DFT results

At the r2SCAN+rVV10 level, Ag2SbXeF11 [C2/c] shows a maximum on-site magnetic moment of 0.37 μ_B, a saturation magnetization of 0.00 T and a ferromagnetic stabilization energy relative to the lowest competing magnetic order of -14 meV per magnetic atom.

At the r2SCAN+U level, MgCu2O4 [Fd-3m] shows a maximum on-site magnetic moment of 1.02 μ_B, a saturation magnetization of 0.65 T and a ferromagnetic stabilization energy relative to the lowest competing magnetic order of 13.2 meV per magnetic atom.

According to r2SCAN meta-GGA, SrCr2O4 [Pmmn] has a maximum on-site magnetic moment of 2.38 μ_B, a saturation magnetization of 0.00 T and a ferromagnetic stabilization energy relative to the lowest competing magnetic order of -45 meV per magnetic atom.

At the r2SCAN meta-GGA level, VNb8CrO7 [P4/mmm] (remark: the magnetic order is undecided) shows a maximum on-site magnetic moment of 1.14 μ_B, a saturation magnetization of 0.08 T, a Fermi-level spin polarization magnitude of 25 % and a ferromagnetic stabilization energy relative to the lowest competing magnetic order of 9 meV per magnetic atom.